DFT results

Ti5Ta (P-62m) by r2SCAN+rVV10 → energy of formation 0.06 eV/atom
Pd3 Si1 (Pm-3m) by SCAN → volume 14.0 Å³/atom
Ga1 La1 Y2 (P4/mmm) by r2SCAN → volume 29.2 Å³/atom
Ge2 S2 Se1 Sn2 Te1 (Pm) by HSE06 (remark: doubtful: it includes the strain energy of another functional's geometry) → energy of mixing from Sn2Ge2Se3Te and Sn2Ge2S3Te in the Pm structure 4.507 meV/atom
Ge1 In2 S1 (I-42d) by r2SCAN → lattice constant a 6.010 Å, lattice constant c 12.32 Å, density 4.991 g/cm³, mean distance to the nearest neighbour 2.611 Å
rubidium lead iodide (RbPbI3) (I4/mcm) by LDA (remark: without LO-TO splitting) → top optical phonon 122 cm-1
Cu1 Pd2 (I4/mmm) by r2SCAN → volume 13.9 Å³/atom
CsCl-type NiMn by LDA → density of states within about 0.2 eV of the Fermi level 0.855 states/eV per atom, mean Fermi velocity 3.128 10⁵ m/s, spin polarisation near the Fermi level -59.70 %, largest spin moment on one atom 3.352 μB